Calculated properties

Task: estimate the PET-OMat-S (machine-learned potential) result for ordered Cd0.25Zn0.75S (space group P3m1, trigonal) (uniaxial strain ∥ [1-100]: +2.4%, transverse dimensions constant).
Answer: strain energy per atom 3.790 meV/atom and longitudinal stress in uniaxial tension (+) or compression (−) 2.304 GPa

Task: estimate the DFT-PBEsol result for an atomically thin sheet of AlB3N2P2 (isotropic in-plane strain of -3%).
Answer: strain energy per atom 27.10 meV/atom and mean in-plane stress (σxx + σyy)/2 (negative in compression) -7.266 N/m

Task: estimate the GFN1-xTB (tight binding) result for Bi4Se3Te3 (space group Pm) (+1.5% biaxial strain in the (001) plane).
Answer: strain energy per atom 3.265 meV/atom and mean biaxial stress (tension positive) 1.265 GPa

Q: What does DFT-PBEsol give for ordered PbHf0.5Ti0.5O3 (space group Fm-3m, cubic) (+1.5% (001) biaxial strain)?
A: The strain energy per atom is 6.004 meV/atom and the mean biaxial stress (tension positive) is 5.113 GPa.

Q: What does PET-OMat-S (machine-learned potential) give for ordered Mg0.5Zn0.5Si0.5Ge0.5O3 (space group R3, rhombohedral) (uniaxial strain ε = +1% along [0001])?
A: The strain energy per atom is 0.782 meV/atom and the longitudinal stress in uniaxial tension (+) or compression (−) is 2.553 GPa.

Q: What does DFT-PBEsol give for w-BN (+2% (11-20) biaxial strain)?
A: The strain energy per atom is 14.29 meV/atom and the mean biaxial stress (tension positive) is 19.23 GPa.

Task: estimate the DFT-PBE result for an atomically thin sheet of ordered W0.5Mo0.5S2 (isotropic in-plane strain of -0.5%).
Answer: strain energy per atom 1.014 meV/atom and mean in-plane stress (σxx + σyy)/2 (negative in compression) -0.905 N/m

Q: What does PBE+D3(BJ) give for NbMo3S3Se2Te3 (space group Pm) (+2.25% uniaxial strain along [100])?
A: The strain energy per atom is 3.836 meV/atom and the longitudinal stress in uniaxial tension (+) or compression (−) is 2.925 GPa.

Task: estimate the DFT-PBEsol result for ZrTiO4 (space group Pmn21) (+2.25% shear strain between [100] and [010]).
Answer: strain energy per atom 0.550 meV/atom and shear stress 0.425 GPa

Task: estimate the rVV10 result for ordered GeS0.25Se0.5Te0.25 (space group Pm, monoclinic) (+1.5% (001) biaxial strain).
Answer: strain energy per atom 2.697 meV/atom and mean biaxial stress (tension positive) 1.077 GPa

Task: estimate the DFT-PBE result for HfBa2S4 (space group I4/mmm, tetragonal) (-1.5% (100) biaxial strain).
Answer: strain energy per atom 5.434 meV/atom and mean biaxial stress (tension positive) -2.162 GPa

Q: What does DFT-PBE give for Pt6GeSi2 (space group P-62m, hexagonal) (+1% (0001) biaxial strain) (remark: doubtful)?
A: The strain energy per atom is 0.949 meV/atom.

Q: What does rigid-ion Morse (force field) give for cubic BaTiO3 (space group Pm-3m) (-1.6% biaxial strain in the (001) plane)?
A: The strain energy per atom is 4.502 meV/atom and the mean biaxial stress (tension positive) is -3.601 GPa.

Q: What does DFT-PBE give for BiCdBaF (space group P4/nmm, tetragonal) (uniaxial strain ε = -2% along [001])?
A: The strain energy per atom is 0.908 meV/atom and the longitudinal stress in uniaxial tension (+) or compression (−) is -0.511 GPa.

Q: What does PET-MAD-S 1.6 (machine-learned potential) give for Ta3Ge4Si2 (space group C222, orthorhombic) (uniaxial strain ε = +1% along [001])?
A: The strain energy per atom is 1.525 meV/atom and the longitudinal stress in uniaxial tension (+) or compression (−) is 3.186 GPa.

Task: estimate the DFT-PBEsol result for ordered Ta0.25Nb0.75As0.5P0.5 (space group Cm, monoclinic) (+0.5% (001) biaxial strain).
Answer: strain energy per atom 0.661 meV/atom and mean biaxial stress (tension positive) 1.540 GPa